Calculations on O$_2$ on hydroxylated monoclinic ZrO$_2$($\bar{1}$11) with 4.5 bridging OH per nm² (undissociated, 0.75 molecules/nm²) with RPBE-D3//r2SCAN+rVV10 (remark: not checked against measurements) yield an E$_{slab}$+ads − E$_{slab}$ − E$_{ads}$,free of -0.10 eV.

With RPA+rSE@PBEsol//r2SCAN+rVV10, we obtain for clean GaN(10$\bar{1}$0) with adsorbed HfCl$_4$ (undissociated, 1.01 molecules/nm²) (remark: not checked against measurements) an E$_{slab}$+ads − E$_{slab}$ − E$_{ads}$,free of -3.91 eV.

Calculations on HI adsorbed on monolayer MoS$_2$ (freestanding) (undissociated, 0.72 molecules/nm²) with RPBE-D3//r2SCAN+rVV10 (remark: not checked against measurements) yield an E$_{slab}$+ads − E$_{slab}$ − E$_{ads}$,free of -0.22 eV.

With rev-vdW-DF2, we obtain for N$_2$* on Si-terminated t-WSi$_2$(112) (remark: this method missed its lab check) a chemisorption or physisorption energy (negative if bound) of -0.13 eV and a formation energy ΔE$_f$ with respect to gaseous NH$_3$ and H$_2$ of 1.56 eV.

With HSE06-D3//r2SCAN+rVV10, we obtain for SiH$_2$ on hydroxylated monoclinic HfO$_2$($\bar{1}$11) with 2.3 terminal and 2.3 bridging OH per nm² (undissociated, 0.76 molecules/nm²) (remark: not checked against measurements) an E$_{slab}$+ads − E$_{slab}$ − E$_{ads}$,free of -2.70 eV.

Calculations on Mo(CO)₆ adsorbate on a clean TiO₂(101) substrate (anatase phase) (0.86 intact molecules per nm²) with RPA@PBEsol//r2SCAN+rVV10 (remark: not checked against measurements) yield an E$_{slab}$+ads − E$_{slab}$ − E$_{ads}$,free of -0.69 eV.

Calculations on atomic O adsorbed on amorphous SiO2 with 2.1 OSiMe3 and 2.1 OH per nm² (0.69/nm² coverage) with rev-vdW-DF2//r2SCAN+rVV10 (remark: not checked against measurements; distant slab atoms move, so it may depend on the cell's size; one small patch, and a learned potential made the glass; the surface is metastable, as it has a lower form; at best metastable, as a reacted form is lower in r2SCAN+rVV10; a bond of the surface opens) yield an E$_{slab}$+ads − E$_{slab}$ − E$_{ads}$,free of -2.20 eV and an adsorption energy with respect to 1/2 O$_2$(g) of 0.88 eV.

With RPBE//rev-vdW-DF2, we obtain for SiCl$_3$I/RhSi(011) (MnP-type, Si-terminated, axes b < a < c) (remark: the same calculation in rev-vdW-DF2 missed its lab check) a chemisorption or physisorption energy (negative if bound) of 0.25 eV and a formation energy with HCl(g), SiH$_4$(g), HI(g) and H$_2$(g) as reference species of -2.36 eV.

With HSE06-D3//r2SCAN+rVV10, we obtain for TaCl$_5$ on an isolated h-BN monolayer (no support) (undissociated, 0.74 molecules/nm²) (remark: not checked against measurements) an E$_{slab}$+ads − E$_{slab}$ − E$_{ads}$,free of -0.58 eV.

Calculations on H$_2$S on the clean Ti-terminated TiN(111) surface (undissociated, 1.08 molecules/nm²) with vdW-DF2 (remark: the same calculation in r2SCAN+rVV10 missed its lab check; at best metastable, as a reacted form is lower in r2SCAN+rVV10) yield an E$_{slab}$+ads − E$_{slab}$ − E$_{ads}$,free of -1.00 eV.

With rev-vdW-DF2//r2SCAN+rVV10, we obtain for NH$_3$ on Si(111) terminated by one H atom per surface Si atom (undissociated, 0.87 molecules/nm²) (remark: not checked against measurements) an E$_{slab}$+ads − E$_{slab}$ − E$_{ads}$,free of -0.12 eV.

With optB88-vdW//rev-vdW-DF2, we obtain for SiH$_4$ adsorbed on Br-precovered Mo(110) with 6.2 Br atoms per nm² (A = 1.12 nm²) (remark: the same calculation in rev-vdW-DF2 missed its lab check on clean surfaces; an adsorbed state may be short-lived; it may split as it lands) a chemisorption or physisorption energy (negative if bound) of -1.07 eV and an adsorption energy difference from the bare surface (positive if weaker) of 1.19 eV.

With r2SCAN+rVV10, we obtain for pyridine adsorbed on bare wurtzite ZnO(10-10) (undissociated, 0.75 molecules/nm²) an E$_{slab}$+ads − E$_{slab}$ − E$_{ads}$,free of -1.52 eV.

Calculations on ClF on hydroxylated α-Al$_2$O$_3$(0001) with 15.3 bridging OH per nm² (undissociated, 0.73 molecules/nm²) with HSE06-D3//r2SCAN+rVV10 (remark: not checked against measurements) yield an E$_{slab}$+ads − E$_{slab}$ − E$_{ads}$,free of -0.82 eV.

With rev-vdW-DF2, we obtain for Ni(tmeda)Cl2 adsorbed on Al/Ni-terminated NiAl(110) precovered with 6.1 Cl per nm² (1.64 nm² cell, tmeda: tetramethylethylenediamine) (remark: this method missed its lab check on clean surfaces; the search may have missed a lower arrangement of the layer) a chemisorption or physisorption energy (negative if bound) of -1.84 eV and an adsorption energy difference from the bare surface (positive if weaker) of -0.22 eV.

Calculations on tricarbonyl(1,3-cyclohexadiene)ruthenium adsorbed on Si0.5Ge0.5(100)-(2×1), with one H on each dimer atom (undissociated, 0.82 molecules/nm²) with RPBE-D3//r2SCAN+rVV10 (remark: not checked against measurements; one random arrangement of the alloy) yield an E$_{slab}$+ads − E$_{slab}$ − E$_{ads}$,free of -0.46 eV.

Calculations on Ru(tmm)(CO)3 adsorbed on Al-terminated RuAl(100) (tmm: trimethylenemethane) with optB88-vdW//rev-vdW-DF2 (remark: the same calculation in rev-vdW-DF2 missed its lab check) yield a chemisorption or physisorption energy (negative if bound) of -1.71 eV and a ΔE$_{form}$ (ref. Ru(s), CH$_4$(g), H$_2$O(g), H$_2$(g)) of 8.23 eV.

With RPBE-D3//r2SCAN+rVV10, we obtain for AlMe3 adsorbed on bare Ge(111), with adatoms and rest atoms (2×2) (undissociated, 0.60 molecules/nm²) (remark: the same calculation in r2SCAN+rVV10 missed its lab check; counts from the monomer, though the vapour can be largely dimers; at best metastable, as a reacted form is lower in r2SCAN+rVV10) an E$_{slab}$+ads − E$_{slab}$ − E$_{ads}$,free of -0.76 eV.

Calculations on MoF$_5$* on Si-terminated tetragonal MoSi$_2$(112) with F* preadsorbed at 9.7 nm⁻² (A = 1.24 nm²) with RPBE//rev-vdW-DF2 (remark: the same calculation in rev-vdW-DF2 missed its lab check on clean surfaces; the surface itself rearranges; the layer rearranges into a higher form than its reference, and a lower one may exist; an adsorbed state may be short-lived; it may split as it lands; may include a further rebuilding of the surface) yield a chemisorption or physisorption energy (negative if bound) of 1.27 eV and an adsorption energy difference from the bare surface (positive if weaker) of 3.00 eV.

With optB88-vdW//rev-vdW-DF2, we obtain for the SiH$_3$N(C(CH$_3$)(NCH$_3$))(CH$_3$) adsorbate on the Ru(10$\bar{1}$5) slab (remark: the same calculation in rev-vdW-DF2 missed its lab check) a chemisorption or physisorption energy (negative if bound) of -4.36 eV and a formation energy with CH$_4$(g), NH$_3$(g), SiH$_4$(g) and H$_2$(g) as reference species of -0.18 eV.

Calculations on ZrCl$_4$ on the bare nickel (111) surface (undissociated, 1.20 molecules/nm²) with r2SCAN+rVV10 (remark: this method missed its lab check) yield an E$_{slab}$+ads − E$_{slab}$ − E$_{ads}$,free of -2.58 eV.

With optB88-vdW//rev-vdW-DF2, we obtain for CH3NCH2 adsorbed on Si-terminated HfSi(210) (axes b < c < a) (remark: the same calculation in rev-vdW-DF2 missed its lab check) a chemisorption or physisorption energy (negative if bound) of -1.64 eV and a formation energy relative to CH$_4$(g), NH$_3$(g) and H$_2$(g) of 1.41 eV.

Calculations on SiH2Cl2 adsorbed on Si-terminated NiSi2(111) with optB88-vdW//rev-vdW-DF2 (remark: the same calculation in rev-vdW-DF2 missed its lab check) yield a chemisorption or physisorption energy (negative if bound) of -0.45 eV and a formation energy relative to HCl(g), SiH$_4$(g) and H$_2$(g) of -2.09 eV.

With optB88-vdW//rev-vdW-DF2, we obtain for Ir(MeCp)(chd) adsorbed on Ir(111) precovered with 1.2 (MeCp) per nm² (1.61 nm² cell, chd: 1,3-cyclohexadiene) (remark: the same calculation in rev-vdW-DF2 missed its lab check on clean surfaces) a chemisorption or physisorption energy (negative if bound) of -1.13 eV.